{"formula": "tin(IV) sulfide (SnS2)", "sg": "Fd-3m", "xc": "rev-vdW-DF2", "ΔHf [eV atom⁻¹]": -0.5, "expt.": "SnS2 (P-3m1): formation enthalpy = -167.4 kJ/mol (298 K)"}
{"formula": "TiPtIn", "sg": "P6_3/mmc", "xc": "TM", "ΔHf [eV atom⁻¹]": -0.6}